Computed values

monoclinic HfO2 [P21/c, monoclinic], indium–fluorine defect pair (In(Hf)–F(O)), oxygen site having 3 hafnium neighbours, mean distance 2.08 Å, excess of spin-up over spin-down worth 1 μB at charge +1 and 0 μB at charge 0 by DD-r2SCAN (remark: such values missed their lab check) -> effective mode energy in charge state +1, one-dimensional +1/0 configuration coordinate 27 meV, energy released on relaxing charge state 0 from the equilibrium geometry of charge state +1 to its own 1.34 eV, dimensionless Huang–Rhys coupling constant S for the defect relaxing in charge state 0 from its charge +1 geometry 39, effective mode energy in charge state 0, one-dimensional +1/0 configuration coordinate 30 meV, free-to-bound emission linewidth at 0 K (electron capture in charge state +1) 0.54 eV
OsSi [Pm-3m, cubic], freestanding 1.78-nm-thick (111)-oriented thin film, 21 atomic planes thick, silicon outermost on each side by PBEsol on rescaled r2SCAN geometries -> density of states at the Fermi level 0.246 states/(eV atom)